Calculated properties

AlF6Ir [R-3] was studied in GGA-PBEsol (remark: without LO-TO splitting), where its highest Γ-point phonon frequency equals 658 cm^-1.
Cu5La4Y [P4/mmm] was studied in PET-OMat-S (machine-learned potential) (remark: without LO-TO splitting), where its highest Γ-point phonon frequency equals 143 cm^-1.
Within GGA-PBEsol, Pb2SrTe3 [P-3m1] (remark: without LO-TO splitting) is found to have a highest Γ-point phonon frequency of 136 cm^-1.
Ag2Al2Ba [I4/mmm] was studied in GGA-PBEsol (remark: without LO-TO splitting), where its highest Γ-point phonon frequency equals 229 cm^-1.